First-principles data

Calculations on ordered InGaTe1.5S1.5 (Cm, No. 8) with HSEsol yield a threshold energy for strong absorption (10 per micrometer) of 2.173 eV, a reflectivity R(λ = 589 nm) of 31.27 %, a 589 nm refractive index of 3.494, an imaginary refractive index (589 nm) of 0.373 and a 193 nm refractive index of 1.889.
With PET-OMat-S (machine-learned potential), we obtain for a neutral Y-on-Mn antisite in YMnSi (Pnma) (24-atom cell, from the pure elements) a formation energy E_f of 0.92 eV.
With DFT (LDA), we obtain for the (101) face of uranium copper antimonide (UCuSb2) (P4/nmm, No. 129) (7.8 Å slab) an electron work function of 4.54 eV.
Calculations on a sheet of stannous sulfide (Cmc21, No. 36) (5 ML) with OFR2 yield an electron affinity (EA) of 3.41 eV. In experiments on SnS (Pnma), the electron affinity is 3.65 eV (single crystal, 300 K, XPS and IPES).
Calculations on lithium scandium niobium nitride (LiSc2NbN4) (Fmm2, No. 42) with DFT-PBEsol yield a cell volume per atom of 10.7 Å^3/atom.
With PET-MAD-S 1.6+D3(BJ) (machine-learned potential), we obtain for ordered In0.5Al0.5S0.25Se0.75 (Pm, No. 6) a cell volume per atom of 26.0 Å^3/atom.
With DFT-PBEsol, we obtain for the (110) face of PdAuIn2 intermetallic (P4/mmm, No. 123) (9.4 Å slab) an electronic density of states near the Fermi level (within about 0.2 eV) of 0.378 states/eV per atom.
Calculations on an Ir-for-Se substitution in beta-indium(II) selenide (1 of 16 replaced) with r2SCAN+D3(BJ) (remark: doubtful) yield a net μ_spin per cell of 0.996 μ_B.